Calculated properties

r2SCAN predicts that NaBa₃Hf₂Nb₂O₁₂ (P4̄m2) has a density of 7.01 g/cm³, an energy above competing phases of 22 meV/atom, a cohesive energy of 6.61 eV/atom and a states at Fermi level of 0.20 per eV per atom.